r2SCAN gives an O atom (bonded to 2 In, 1 Ga and 1 Zn; 3.61 Å from the defect) at an O vacancy (charge +2; the missing O was bonded to 2 In and 1 Ga; nearest metals In at 2.4 Å, In at 2.5 Å, Ga at 2.9 Å, Ga at 3.0 Å and Zn at 3.1 Å) in low-density a-InGaZnO4 (ρ = 5.53 g/cm³) (remark: such values missed their lab check; a learned potential made the glass) a ¹⁷O QCC (C_Q) of 3.22 MHz and an EFG asymmetry parameter η of 0.32.
r2SCAN gives an O atom (bonded to 1 In and 2 Ga; 2.74 Å from the defect) at an O vacancy (charge +2; the missing O was bonded to 1 In and 3 Ga; nearest metals In at 2.0 Å, Ga at 2.2 Å, Ga at 2.4 Å, Ga at 2.8 Å and Ga at 3.3 Å) in amorphous In-Ga oxide (In:Ga = 1:5) (remark: such values missed their lab check; a learned potential made the glass; includes a lasting rearrangement of the glass) a ¹⁷O QCC (C_Q) of 5.27 MHz and an EFG asymmetry parameter η of 0.15.